compound & case & theory & remark & result \\
\hline
amorphous InGaZnO4 (cooled at 3 K/ps) & O atom (bonded to 1 In, 1 Ga and 1 Zn; 3.39 Å from the defect) at interstitial H (charge +1; as a hydroxyl; nearest metals Ga at 2.3 Å, In at 2.5 Å, In at 2.8 Å, In at 3.1 Å and Zn at 3.2 Å) & r²SCAN & such values missed their lab check; a learned potential made the glass & ¹⁷O quadrupole coupling constant (C_Q) -4.70 MHz; asymmetry parameter of the nuclear quadrupole interaction 0.71 \\
amorphous oxide with a metal composition of In:Ga:Zn = 1:2:1 & O atom (neighbours Ga at 1.84 Å (which has 4 O), Ga at 1.86 Å (4 O), Zn at 1.89 Å (4 O); 2.48 Å from the defect) at an O vacancy (charge +2; the missing O was bonded to 3 Ga; nearest metals Ga at 2.5 Å, Ga at 2.7 Å, Ga at 3.3 Å, Zn at 3.3 Å and Zn at 3.4 Å) & r²SCAN & such values missed their lab check; a learned potential made the glass; includes a lasting rearrangement of the glass & ¹⁷O quadrupole coupling constant (C_Q) 5.58 MHz; asymmetry parameter of the nuclear quadrupole interaction 0.30 \\
amorphous oxide with a metal composition of In:Ga:Zn = 10:1:1 & O atom (bonded to 2 In and 1 Ga; 2.78 Å from the defect) at interstitial H (charge +1; as a hydroxyl; nearest metals In at 2.6 Å, In at 2.6 Å, In at 3.0 Å, In at 3.1 Å and In at 3.2 Å) & r²SCAN & such values missed their lab check; a learned potential made the glass; includes a lasting rearrangement of the glass & ¹⁷O quadrupole coupling constant (C_Q) 4.65 MHz; asymmetry parameter of the nuclear quadrupole interaction 0.71 \\
In-Zn-O in the amorphous phase (In:Zn at. ratio 1:1) & O atom (bonded to 3 In and 1 Zn at 2.06 to 2.27 Å), defect-free quenched configuration #3 & HSE06 on r2SCAN geometries & such values missed their lab check; a learned potential made the glass & ¹⁷O quadrupole coupling constant (C_Q) -2.04 MHz \\
amorphous oxide with a metal composition of In:Ga:Zn = 2:2:1 & O atom (bonded to 3 In; 2.17 Å from the defect) at interstitial H (charge +1; as a hydroxyl; nearest metals Zn at 2.3 Å, In at 2.5 Å, Zn at 2.6 Å, In at 2.6 Å and In at 2.8 Å) & r²SCAN & such values missed their lab check; a learned potential made the glass & ¹⁷O quadrupole coupling constant (C_Q) 5.14 MHz; asymmetry parameter of the nuclear quadrupole interaction 0.61 \\
amorphous Ga-Zn oxide (Ga:Zn = 5:1) & O atom (bonded to 3 Ga; 3.16 Å from the defect) (the higher in coupling of 2 such) at interstitial H (charge +1; as a hydroxyl; nearest metals Ga at 2.5 Å, Ga at 2.5 Å, Zn at 2.6 Å, Zn at 2.9 Å and Ga at 3.1 Å) & LAK on r2SCAN geometries & such values missed their lab check; a learned potential made the glass & ¹⁷O quadrupole coupling constant (C_Q) 4.17 MHz \\
amorphous oxide with a metal composition of In:Ga:Zn = 1:1:2 & O atom (bonded to 1 Ga and 2 Zn; 2.99 Å from the defect) at an O vacancy holding one H (charge +1; as H on metal; the missing O was bonded to 1 Ga and 2 Zn; nearest metals Ga at 1.8 Å, Zn at 2.0 Å, Zn at 2.5 Å, Zn at 3.5 Å and Zn at 3.7 Å) & HSE06 on r2SCAN geometries & such values missed their lab check; a learned potential made the glass & ¹⁷O quadrupole coupling constant (C_Q) 5.14 MHz \\
amorphous In-Ga-Zn oxide (In:Ga:Zn = 3:2:1) & O atom (bonded to 2 In and 1 Ga; 3.21 Å from the defect) at interstitial H (charge -1; as a hydroxyl; nearest metals Ga at 2.4 Å, In at 2.8 Å, In at 2.9 Å, In at 3.1 Å and Ga at 3.1 Å) & r²SCAN & such values missed their lab check; a learned potential made the glass; metals trap two of the electrons, and in HSE06 such forms are almost never as stable as charge +1; includes a lasting rearrangement of the glass & ¹⁷O quadrupole coupling constant (C_Q) 5.56 MHz; asymmetry parameter of the nuclear quadrupole interaction 0.28 \\
amorphous oxide with a metal composition of In:Ga:Zn = 4:1:1 & O atom (bonded to 2 In and 1 Ga at 1.84 to 2.06 Å), defect-free quenched configuration #3 & LAK on r2SCAN geometries & such values missed their lab check; a learned potential made the glass & ¹⁷O quadrupole coupling constant (C_Q) 3.73 MHz \\
Ga-Zn-O in the amorphous phase (Ga:Zn at. ratio 1:2) & O atom (of a hydroxyl; neighbours Ga at 1.86 Å (which has 5 O), Zn at 2.17 Å (4 O), Zn at 2.28 Å (4 O); H at 0.993 Å; 0.99 Å from the defect) at interstitial H (charge -1; as a hydroxyl; nearest metals Ga at 2.4 Å, Zn at 2.5 Å, Zn at 2.5 Å, Zn at 2.6 Å and Zn at 3.0 Å) & r²SCAN & such values missed their lab check; a learned potential made the glass; it may ionize in a larger cell; metals trap two of the electrons, and in HSE06 such forms are almost never as stable as charge +1 & ¹⁷O quadrupole coupling constant (C_Q) 6.16 MHz; asymmetry parameter of the nuclear quadrupole interaction 0.67 \\
In-Ga-O in the amorphous phase (In:Ga at. ratio 1:1) & O atom (bonded to 2 In and 1 Ga; 2.99 Å from the defect) at interstitial H (charge -1; as H on metal; nearest metals Ga at 1.7 Å, In at 2.0 Å, In at 2.7 Å, Ga at 3.0 Å and In at 3.6 Å) & LAK on r2SCAN geometries & such values missed their lab check; a learned potential made the glass; usually not the lowest form at this charge; the sign means little, as η is near 1 & ¹⁷O quadrupole coupling constant (C_Q) -4.55 MHz \\
amorphous oxide with a metal composition of In:Ga:Zn = 2:1:2 & O atom (bonded to 2 In and 1 Ga; 3.91 Å from the defect) at interstitial H (charge +1; as a hydroxyl; nearest metals Ga at 2.3 Å, Ga at 2.5 Å, Zn at 2.7 Å, Ga at 3.3 Å and In at 3.3 Å) & HSE06 on r2SCAN geometries & such values missed their lab check; a learned potential made the glass; includes a lasting rearrangement of the glass & ¹⁷O quadrupole coupling constant (C_Q) 4.43 MHz \\
amorphous oxide with a metal composition of In:Ga:Zn = 4:2:3 & O atom (bonded to 1 In, 1 Ga and 2 Zn at 1.96 to 2.17 Å), defect-free quenched configuration #2 & HSE06 on r2SCAN geometries & such values missed their lab check; a learned potential made the glass & ¹⁷O quadrupole coupling constant (C_Q) 2.38 MHz \\
In-Ga-O in the amorphous phase (In:Ga at. ratio 1:5) & O atom (bonded to 3 Ga; 3.57 Å from the defect) at interstitial H (charge -1; as a hydroxyl; nearest metals Ga at 2.5 Å, Ga at 2.5 Å, Ga at 2.7 Å, Ga at 3.0 Å and Ga at 3.1 Å) & LAK on r2SCAN geometries & such values missed their lab check; a learned potential made the glass; metals trap two of the electrons, and in HSE06 such forms are almost never as stable as charge +1; includes a lasting rearrangement of the glass & ¹⁷O quadrupole coupling constant (C_Q) 7.08 MHz \\
In-Zn-O in the amorphous phase (In:Zn at. ratio 1:2) & O atom (bonded to 3 In and 2 Zn at 2.06 to 2.54 Å), defect-free quenched configuration #2 & HSE06 on r2SCAN geometries & such values missed their lab check; a learned potential made the glass & ¹⁷O quadrupole coupling constant (C_Q) -1.40 MHz \\
In-Zn-O in the amorphous phase (In:Zn at. ratio 1:5) & O atom (bonded to 3 In and 1 Zn at 2.07 to 2.20 Å), defect-free quenched configuration #2 & r2SCAN with semicore states & such values missed their lab check; a learned potential made the glass & ¹⁷O quadrupole coupling constant (C_Q) 2.76 MHz \\
amorphous-phase In$_{2}$O$_{3}$ & O atom (bonded to 3 In; 2.70 Å from the defect) at interstitial H (charge -1; as H on metal; nearest metals In at 1.8 Å, In at 2.0 Å, In at 2.2 Å, In at 3.0 Å and In at 3.4 Å) & r²SCAN & such values missed their lab check; a learned potential made the glass; usually not the lowest form at this charge; includes a lasting rearrangement of the glass & ¹⁷O quadrupole coupling constant (C_Q) 4.47 MHz; asymmetry parameter of the nuclear quadrupole interaction 0.64 \\
amorphous Ga2O3 & O atom (bonded to 3 Ga; 3.59 Å from the defect) at an O vacancy holding one H (charge +1; as H on metal; the missing O was bonded to 3 Ga; nearest metals Ga at 1.7 Å, Ga at 1.9 Å, Ga at 2.5 Å, Ga at 3.1 Å and Ga at 3.5 Å) & r²SCAN & such values missed their lab check; a learned potential made the glass & ¹⁷O quadrupole coupling constant (C_Q) 5.80 MHz; asymmetry parameter of the nuclear quadrupole interaction 0.32 \\
amorphous In-Ga-Zn oxide (In:Ga:Zn = 1:1:4) & O atom (bonded to 1 In and 3 Zn; 2.66 Å from the defect) at an O vacancy (charge 0; the missing O was bonded to 1 In and 3 Zn; nearest metals Zn at 1.5 Å, Zn at 1.7 Å, Zn at 1.8 Å, In at 2.3 Å and Zn at 3.3 Å) & r²SCAN & such values missed their lab check; a learned potential made the glass & ¹⁷O quadrupole coupling constant (C_Q) -1.58 MHz; asymmetry parameter of the nuclear quadrupole interaction 0.82 \\
amorphous oxide with a metal composition of In:Ga:Zn = 3:1:2 & O atom (bonded to 2 In and 2 Zn; 3.42 Å from the defect) at an O vacancy holding one H (charge +1; as H on metal; the missing O was bonded to 4 In; nearest metals In at 2.0 Å, In at 2.3 Å, In at 2.4 Å, In at 2.4 Å and In at 3.4 Å) & HSE06 on r2SCAN geometries & such values missed their lab check; a learned potential made the glass; the structure isn't a minimum in HSE06; includes a lasting rearrangement of the glass & ¹⁷O quadrupole coupling constant (C_Q) 2.52 MHz \\
amorphous oxide with a metal composition of In:Ga:Zn = 5:1:3 & O atom (bonded to 2 In and 2 Zn; 3.20 Å from the defect) at interstitial H (charge -1; as a hydroxyl; nearest metals Zn at 2.6 Å, In at 2.6 Å, Zn at 3.0 Å, In at 3.0 Å and In at 3.2 Å) & r²SCAN & such values missed their lab check; a learned potential made the glass; it may ionize in a larger cell; metals trap two of the electrons, and in HSE06 such forms are almost never as stable as charge +1; includes a lasting rearrangement of the glass & ¹⁷O quadrupole coupling constant (C_Q) 1.84 MHz; asymmetry parameter of the nuclear quadrupole interaction 0.33 \\
amorphous oxide with a metal composition of In:Ga:Zn = 1:3:2 & O atom (bonded to 3 Ga; to 3 Ga and 1 Zn without the defect; 3.94 Å from the defect) at interstitial H (charge -1; as H on metal; nearest metals Zn at 1.9 Å, In at 1.9 Å, Ga at 2.6 Å, In at 2.8 Å and Zn at 2.8 Å) & HSE06 on r2SCAN geometries & such values missed their lab check; a learned potential made the glass; usually not the lowest form at this charge; includes a lasting rearrangement of the glass & ¹⁷O quadrupole coupling constant (C_Q) 5.09 MHz \\
amorphous In-Ga-Zn oxide (In:Ga:Zn = 5:1:6) & O atom (bonded to 4 In at 2.13 to 2.55 Å), defect-free, quenched sample 3 & LAK on r2SCAN geometries & such values missed their lab check; a learned potential made the glass & ¹⁷O quadrupole coupling constant (C_Q) 2.56 MHz \\
amorphous In-Ga-Zn oxide (In:Ga:Zn = 2:1:1) & O atom (bonded to 2 In and 1 Ga; 1.73 Å from the defect) at interstitial H (charge +1; as a hydroxyl; nearest metals Zn at 2.5 Å, In at 2.5 Å, In at 2.6 Å, Ga at 2.7 Å and In at 3.1 Å) & r²SCAN & such values missed their lab check; a learned potential made the glass & ¹⁷O quadrupole coupling constant (C_Q) 4.44 MHz; asymmetry parameter of the nuclear quadrupole interaction 0.48 \\
In-Zn-O in the amorphous phase (In:Zn at. ratio 2:1) & O atom (bonded to 1 In and 3 Zn; 2.94 Å from the defect) at an O vacancy holding two H (charge +2; as one H on metal and a hydroxyl; the missing O was bonded to 2 In and 2 Zn; nearest metals In at 2.0 Å, Zn at 2.1 Å, In at 2.7 Å, Zn at 3.3 Å and Zn at 3.4 Å) & r²SCAN & such values missed their lab check; a learned potential made the glass & ¹⁷O quadrupole coupling constant (C_Q) -0.53 MHz; asymmetry parameter of the nuclear quadrupole interaction 0.51 \\
amorphous In-Zn oxide (In:Zn = 1:3) & O atom (neighbours Zn at 1.90 Å (which has 4 O), Zn at 1.92 Å (4 O), Zn at 2.01 Å (4 O), In at 2.36 Å (6 O); H at 2.27 Å; 2.27 Å from the defect) at interstitial H (charge -1; as H on metal; nearest metals Zn at 1.6 Å, Zn at 1.7 Å, In at 2.7 Å, Zn at 2.7 Å and In at 2.8 Å) & r²SCAN & such values missed their lab check; a learned potential made the glass; usually not the lowest form at this charge & ¹⁷O quadrupole coupling constant (C_Q) 3.12 MHz; asymmetry parameter of the nuclear quadrupole interaction 0.38 \\
amorphous oxide with a metal composition of In:Ga:Zn = 2:3:1 & O atom (bonded to 3 Ga at 1.87 to 1.99 Å), defect-free quenched configuration #2 & LAK on r2SCAN geometries & such values missed their lab check; a learned potential made the glass & ¹⁷O quadrupole coupling constant (C_Q) 5.29 MHz \\
In-Ga-O in the amorphous phase (In:Ga at. ratio 3:1) & O atom (bonded to 2 Ga; to 1 In and 2 Ga without the defect; 2.39 Å from the defect) at an O vacancy holding one H (charge +1; as H on metal; the missing O was bonded to 1 In and 2 Ga; nearest metals Ga at 2.1 Å, In at 2.3 Å, Ga at 2.7 Å, Ga at 3.3 Å and In at 3.5 Å) & r²SCAN & such values missed their lab check; a learned potential made the glass & ¹⁷O quadrupole coupling constant (C_Q) -4.52 MHz; asymmetry parameter of the nuclear quadrupole interaction 0.75 \\
Ga-Zn-O in the amorphous phase (Ga:Zn at. ratio 1:5) & O atom (bonded to 2 Ga and 1 Zn; to 2 Ga and 2 Zn without the defect; 3.73 Å from the defect) at interstitial H (charge -1; as a hydroxyl; nearest metals Zn at 2.2 Å, Ga at 2.3 Å, Zn at 2.5 Å, Zn at 2.6 Å and Zn at 2.7 Å) & HSE06 on r2SCAN geometries & such values missed their lab check; a learned potential made the glass; metals trap two of the electrons, and in HSE06 such forms are almost never as stable as charge +1; includes a lasting rearrangement of the glass & ¹⁷O quadrupole coupling constant (C_Q) 4.42 MHz \\
amorphous oxide with a metal composition of In:Ga:Zn = 1:3:6 & O atom (bonded to 1 Ga and 3 Zn; 3.11 Å from the defect) at interstitial H (charge -1; as H on metal; nearest metals Zn at 1.6 Å, Zn at 1.7 Å, Ga at 2.3 Å, Zn at 2.9 Å and Zn at 3.0 Å) & LAK on r2SCAN geometries & such values missed their lab check; a learned potential made the glass; usually not the lowest form at this charge & ¹⁷O quadrupole coupling constant (C_Q) 1.29 MHz \\
In-Ga-O in the amorphous phase (In:Ga at. ratio 2:1) & O atom (bonded to 2 In and 1 Ga; 3.16 Å from the defect) at an O vacancy holding one H (charge +1; as H on metal; the missing O was bonded to 1 In and 2 Ga; nearest metals Ga at 2.1 Å, Ga at 2.5 Å, In at 3.1 Å, Ga at 3.2 Å and Ga at 3.6 Å) & LAK on r2SCAN geometries & such values missed their lab check; a learned potential made the glass & ¹⁷O quadrupole coupling constant (C_Q) 4.53 MHz \\